Crystal, Symmetry, Case, Method, Remark, Result
3C-CSi, #216, "Au_Si defect, 3C polytype, charge -1, spin 1, about C3v symmetry, nucleus: C with 4 Si at 1.87 to 1.89 Å, 4.82 Å from the atom with the most spin, mean of 3 alike", HSE06, the ground state is unsure, A(¹³C) principal value (smallest in magnitude) 2.02 MHz; ¹³C hyperfine tensor eigenvalue with the second-largest absolute value 2.05 MHz; ¹³C hyperfine principal value Azz (largest in magnitude) 5.14 MHz; core-polarization contribution to the ¹³C isotropic hyperfine coupling constant -0.98 MHz
the reaction cyclo[CCHCHCHCH]* → cyclo[CCCHCHCH]* + H* on Hf/N-terminated HfN(100), -, -, rev-vdW-DF2, not checked against measurements, energy of reaction with all species adsorbed separately 0.72 eV
the reaction Si2H6* → 2 SiH3* on Ni/Si-terminated NiSi(010) (axes b < a < c), -, -, harmonic transition-state theory on RPBE//rev-vdW-DF2, a pose with a barely broken bond is lower, "log10 of the reverse rate constant in s⁻¹ at 300 °C, per site at unit coverages 6.1"
polar orthorhombic (Pca21) Hf0.5Zr0.5O2 with Ce on 12.5% of the cation sites, -, "clamped to the polar phase's (001) plane at -2% biaxial strain, in its own lowest orientation, one quasi-random Hf14Zr14Ce4O64 cell", LDA, not checked against measurements, ΔE relative to the polar Pca2_1 film -24.4 meV per formula unit